{"compound": "Rh4Sb4SeS3", "space_group": "R3, no. 146", "method": "SevenNet-0 (machine-learned potential)", "Voigt–Reuss–Hill shear modulus [GPa]": 28.99, "isotropic Young's modulus in the Voigt–Reuss–Hill (VRH) scheme [GPa]": 80.11, "elastic stiffness c11 [GPa]": 154.3, "elastic stiffness c12 [GPa]": 96.53, "elastic stiffness c13 [GPa]": 94.14, "elastic stiffness c33 [GPa]": 138.7}
{"compound": "Cd3Zn5Se4Te4", "space_group": "R3m, no. 160", "method": "Stillinger-Weber (force field)", "Voigt–Reuss–Hill shear modulus [GPa]": 25.06, "isotropic Young's modulus in the Voigt–Reuss–Hill (VRH) scheme [GPa]": 65.68, "elastic stiffness c11 [GPa]": 94.23, "elastic stiffness c12 [GPa]": 42.31, "elastic stiffness c13 [GPa]": 37.75, "elastic stiffness c33 [GPa]": 96.21}
{"compound": "CoNi4", "space_group": "R-3m", "method": "SevenNet-l3i5 (machine-learned potential)", "Voigt–Reuss–Hill shear modulus [GPa]": 92.56, "isotropic Young's modulus in the Voigt–Reuss–Hill (VRH) scheme [GPa]": 244.2, "elastic stiffness c11 [GPa]": 375.7, "elastic stiffness c12 [GPa]": 165.0, "elastic stiffness c13 [GPa]": 132.4, "elastic stiffness c33 [GPa]": 413.1}
{"compound": "BaPb", "space_group": "P-1, no. 2", "system": "on the lattice of BaGa", "method": "SevenNet-0 (machine-learned potential)", "Voigt–Reuss–Hill shear modulus [GPa]": 11.57, "isotropic Young's modulus in the Voigt–Reuss–Hill (VRH) scheme [GPa]": 31.95, "isotropic Poisson ratio (VRH)": 0.381, "aggregate compressional wave velocity V_P [km s⁻¹]": 2.702, "transverse wave speed c_T in a polycrystalline solid [km s⁻¹]": 1.187, "elastic Debye temperature θ_D [K]": 122.2}
{"compound": "Rb3SbSeTe3", "space_group": "R3m, no. 160", "method": "PET-OMat-S (machine-learned potential)", "Voigt–Reuss–Hill shear modulus [GPa]": 4.59, "isotropic Young's modulus in the Voigt–Reuss–Hill (VRH) scheme [GPa]": 11.85, "elastic stiffness c11 [GPa]": 16.19, "elastic stiffness c12 [GPa]": 7.16, "elastic stiffness c13 [GPa]": 4.34, "elastic stiffness c33 [GPa]": 20.83}
{"compound": "NbGaO2", "space_group": "R-3m, no. 166", "method": "MACE-MPA-0 (machine-learned potential)", "Voigt–Reuss–Hill shear modulus [GPa]": 42.58, "isotropic Young's modulus in the Voigt–Reuss–Hill (VRH) scheme [GPa]": 106.2, "elastic stiffness c11 [GPa]": 167.1, "elastic stiffness c12 [GPa]": 87.08, "elastic stiffness c13 [GPa]": 5.39, "elastic stiffness c33 [GPa]": 128.2}
{"compound": "YPtSn", "space_group": "F-43m, no. 216", "method": "MACE-MPA-0 (machine-learned potential)", "Voigt–Reuss–Hill shear modulus [GPa]": 16.23, "isotropic Young's modulus in the Voigt–Reuss–Hill (VRH) scheme [GPa]": 44.78, "elastic stiffness c11 [GPa]": 89.23, "elastic stiffness c12 [GPa]": 48.04, "elastic stiffness c44 [GPa]": 13.84, "isotropic Poisson ratio (VRH)": 0.379}
{"compound": "RhFeP2", "space_group": "P21/m, no. 11", "method": "PET-OMat-S (machine-learned potential)", "Voigt–Reuss–Hill shear modulus [GPa]": 99.28, "isotropic Young's modulus in the Voigt–Reuss–Hill (VRH) scheme [GPa]": 255.2, "isotropic Poisson ratio (VRH)": 0.285, "aggregate compressional wave velocity V_P [km s⁻¹]": 6.750, "transverse wave speed c_T in a polycrystalline solid [km s⁻¹]": 3.699, "elastic Debye temperature θ_D [K]": 527.3}
{"compound": "LuSF", "space_group": "P4/nmm, no. 129", "method": "r²SCAN", "Voigt–Reuss–Hill shear modulus [GPa]": 64.97, "isotropic Young's modulus in the Voigt–Reuss–Hill (VRH) scheme [GPa]": 165.4, "elastic stiffness c11 [GPa]": 202.8, "elastic stiffness c12 [GPa]": 84.95, "elastic stiffness c13 [GPa]": 81.55}
{"compound": "LiCd2GaTe4", "space_group": "I-4", "method": "r²SCAN", "Voigt–Reuss–Hill shear modulus [GPa]": 14.83, "isotropic Young's modulus in the Voigt–Reuss–Hill (VRH) scheme [GPa]": 39.01, "elastic stiffness c11 [GPa]": 48.18, "elastic stiffness c12 [GPa]": 29.92, "elastic stiffness c13 [GPa]": 28.30}
{"compound": "Ga6As5Sb", "space_group": "P3m1, no. 156", "method": "r²SCAN", "Voigt–Reuss–Hill shear modulus [GPa]": 43.34, "isotropic Young's modulus in the Voigt–Reuss–Hill (VRH) scheme [GPa]": 107.0, "elastic stiffness c11 [GPa]": 131.1, "elastic stiffness c12 [GPa]": 40.29, "elastic stiffness c13 [GPa]": 29.70, "elastic stiffness c33 [GPa]": 141.2}
{"compound": "Mn4Pd3Ni", "space_group": "I4/mmm, no. 139", "method": "MACE-MPA-0 (machine-learned potential)", "remark": "doubtful: it relaxed to a cell whose proportions differ from the given one's by over 8%", "Voigt–Reuss–Hill shear modulus [GPa]": 48.10, "isotropic Young's modulus in the Voigt–Reuss–Hill (VRH) scheme [GPa]": 130.7, "elastic stiffness c11 [GPa]": 250.2, "elastic stiffness c12 [GPa]": 68.76, "elastic stiffness c13 [GPa]": 142.6, "elastic stiffness c33 [GPa]": 176.1}
{"compound": "BaNi3O4", "space_group": "Cmmm, no. 65", "method": "PET-OMat-S (machine-learned potential)", "remark": "not the ground state", "Voigt–Reuss–Hill shear modulus [GPa]": 42.16, "isotropic Young's modulus in the Voigt–Reuss–Hill (VRH) scheme [GPa]": 105.4, "isotropic Poisson ratio (VRH)": 0.250, "aggregate compressional wave velocity V_P [km s⁻¹]": 4.915, "transverse wave speed c_T in a polycrystalline solid [km s⁻¹]": 2.838, "elastic Debye temperature θ_D [K]": 380.6}
{"compound": "CrAu3", "space_group": "I4/mmm, no. 139", "method": "PET-OMat-S (machine-learned potential)", "Voigt–Reuss–Hill shear modulus [GPa]": 27.99, "isotropic Young's modulus in the Voigt–Reuss–Hill (VRH) scheme [GPa]": 76.40, "isotropic Poisson ratio (VRH)": 0.365, "aggregate compressional wave velocity V_P [km s⁻¹]": 2.910, "transverse wave speed c_T in a polycrystalline solid [km s⁻¹]": 1.343, "elastic Debye temperature θ_D [K]": 174.5}
{"compound": "ZrRuSb", "space_group": "P31m", "method": "PET-OMat-S (machine-learned potential)", "Voigt–Reuss–Hill shear modulus [GPa]": 54.55, "isotropic Young's modulus in the Voigt–Reuss–Hill (VRH) scheme [GPa]": 144.4, "isotropic Poisson ratio (VRH)": 0.324, "aggregate compressional wave velocity V_P [km s⁻¹]": 4.826, "transverse wave speed c_T in a polycrystalline solid [km s⁻¹]": 2.464, "elastic Debye temperature θ_D [K]": 306.2}
{"compound": "WO3", "space_group": "R-3c, no. 167", "system": "on the lattice of TeO3", "method": "PBEsol", "Voigt–Reuss–Hill shear modulus [GPa]": 84.84, "isotropic Young's modulus in the Voigt–Reuss–Hill (VRH) scheme [GPa]": 186.9, "elastic stiffness c11 [GPa]": 183.9, "elastic stiffness c12 [GPa]": -49.26, "elastic stiffness c13 [GPa]": 63.25, "elastic stiffness c33 [GPa]": 279.9}